AsNpS (space group P4/nmm), under biaxial strain of +1.5% in the (001) plane, other dimensions fixed by r²SCAN+SOC => magnetic moment 1.2 μB per atom